Computed values

formula & symmetry & functional & result \\
\hline
Ta$_4$Nb$_3$Co$_6$ & #166 & r2SCAN & states at the Fermi level per eV per atom of its element (Ta 5d) 0.73; states at the Fermi level per eV per atom of its element (Nb 4d) 0.89; states at the Fermi level per eV per atom of its element (Co 3d) 0.77 \\
Rh5Sn & C2/m & r2SCAN & reflectance (450 nm) 67 %; reflectance (550 nm) 71 %; reflectance (633 nm) 74 %; reflectance (650 nm) 74 % \\
TbNi3Ga2 & P6/mmm & r2SCAN & interband ε2 (3 eV) 11; interband ε2 (5 eV) 7.4 \\
MnSb$_2$O$_6$Se & #15 & r2SCAN+U & distance to the next valence band of its spin 0.00 eV \\
Ti$_3$C$_2$O & #12 & r2SCAN & states at the Fermi level per eV per atom of its element (Ti 3d) 0.63; states at the Fermi level per eV per atom of its element (C 2p) 0.075; states at the Fermi level per eV per atom of its element (O 2p) 0.10 \\
CaPtSbO$_6$ & #163 & r2SCAN & mean Bader charge (Ca) 1.67 e; mean Bader charge (Pt) 1.81 e; mean Bader charge (Sb) 3.00 e; mean Bader charge (O) -1.08 e \\
C$_{10}$H$_{12}$CuN$_4$O$_6$S$_2$ & #2 & r2SCAN+rVV10 & electrons per atom (filled shells, Cu 3d) 9.3; band centre from the valence band top (filled shells, Cu 3d) -2.76 eV; electrons per atom (filled shells, C 2p) 2.4; band centre from the valence band top (filled shells, C 2p) -6.27 eV; electrons per atom (filled shells, O 2p) 4.7; band centre from the valence band top (filled shells, O 2p) -4.44 eV \\
ScNi2Si2 & I4/mmm & r2SCAN & states at the Fermi level 0.68 per eV per atom \\